DFT results

triclinic TaNb$_{3}$N$_{4}$O$_{4}$ (space group P1) by r²SCAN+D3(BJ)-ATM (remark: doubtful: it includes the strain energy of another functional's geometry) => energy of mixing from TaNO and NbNO in the P21/c structure 0.282 meV/atom